DFT results

1. amorphous phase of In-Ga-Zn-O with 1:3:6 cation stoichiometry, O atom (bonded to 1 In, 1 Ga and 1 Zn at 1.85 to 2.30 Å), quenched, defect-free, sample ID 4: LAK on r2SCAN geometries (remark: such values missed their lab check; a learned potential made the glass) ¹⁷O quadrupole coupling constant (C_Q) 3.92 MHz
2. sapphire (aluminium oxide), Fe at the Al position, charge state 0, 5 unpaired spins, defect concentration 1e20 cm⁻³: HSE06 (partly with r2SCAN force constants) + T-matrix and Boltzmann transport (remark: the same calculation in r2SCAN missed its lab check; leaves out scattering by the defect's spin or reorientation) average mass-only phonon-defect scattering rate at 2 THz 0.093 ns⁻¹, average mass-only phonon-defect scattering rate at 3 THz 0.58 ns⁻¹, average mass-only phonon-defect scattering rate at 4 THz 2.5 ns⁻¹, average mass-only phonon-defect scattering rate at 6 THz 43 ns⁻¹, average mass-only phonon-defect scattering rate at 8 THz 71 ns⁻¹, average mass-only phonon-defect scattering rate at 12 THz 32 ns⁻¹
3. Al₀.₈₃Sc₀.₁₇N (wurtzite), Gd content 4.17% of cation sites, 0 GPa, one Al₃₈Sc₈Gd₂N₄₈ quasirandom supercell, lowest of the unconstrained ferroelectric switching paths found, 48 formula units: HSE06 on r2SCAN+rVV10 geometries (remark: not checked against measurements) switching barrier Eb 69.1 meV per formula unit
4. surface reaction CH₂NH₂_ads → CH₂NH_ads + H_ads on single-crystal Cu(111): harmonic transition-state theory on RPBE//rev-vdW-DF2 decadic logarithm of the forward rate coefficient in s⁻¹ at 200 °C 7.3, decadic logarithm of the forward rate coefficient in s⁻¹ at 300 °C 8.7, decadic logarithm of the forward rate coefficient in s⁻¹ at 400 °C 9.6, log10 of the site-normalized backward rate constant in s⁻¹ at unit coverages, 300 °C 6.9
5. cubic metallic rhodium (Rh) (Fm3̄m, No. 225), interstitial B atom at a coherent twin interface on the (111) plane: PBEsol on r2SCAN geometries (remark: not checked against measurements) ΔE_seg, most favourable site in the fault, negative values favouring segregation 0.219 eV, segregation energy at the lowest-energy site near the fault (negative = bound) 0.027 eV
6. bilayer of α-In2Se3 (fourfold side down) on α-In2Se3 (fourfold side up) midway between AcBbA BcCaB and AcBbA CaAbC stacking, P⊥ = 1 GPa, sites bottom → top, anions uppercase: optB86b-vdW (remark: not checked against measurements; a layer's own planes slip at some shifts, so it may keep its form only by symmetry; sensitive to the choice of valence shells) energy (enthalpy) relative to AcBbA BcCaB stacking 32.78 meV per unit cell, vertical distance between the nearest atomic planes of adjacent layers 2.982 angstrom
7. amorphous gallium-zinc oxide (1:2 Ga:Zn), Ga atom (bonded to 4 O; 3.51 Å from the defect) at interstitial H (charge -1; as H on metal; nearest metals Zn at 1.7 Å, Zn at 1.7 Å, Zn at 2.6 Å, Ga at 2.6 Å and Zn at 3.4 Å): LAK on r2SCAN geometries (remark: such values missed their lab check; a learned potential made the glass; usually not the lowest form at this charge) nuclear quadrupole coupling constant C_Q of ⁷¹Ga -12.7 MHz
8. Pt(111) (clean surface), MoO2Br2 adsorbed, lateral cell area: 1.07 nm²: transition-state theory on r2SCAN+rVV10 (remark: its electronic state is in doubt; the adsorbed molecule has a nearly broken bond) Arrhenius activation energy for molecular desorption (250 °C) 2.01 eV, log10 of the prefactor of molecular desorption in s⁻¹ at 250 °C 17.6, log10 of the molecular desorption rate constant in s⁻¹ at 150 °C -6.4, log10 of the molecular desorption rate constant in s⁻¹ at 250 °C -1.8, log10 of the molecular desorption rate constant in s⁻¹ at 350 °C 1.3, log10 of the molecular desorption rate constant in s⁻¹ at 450 °C 3.5